r2SCAN meta-GGA gives diffusion of interstitial helium in TaN (P-6m2, no. 187) (at the highest saddle for diffusion along [001], He next to 3 Ta and 3 N) a d_min(He-Ta) of 1.94 angstrom, a d_min(He-N) of 1.95 angstrom, a He offset from the nearest ideal Ta position of 1.81 angstrom and a jump length λ of the helium atom of 1.36 angstrom.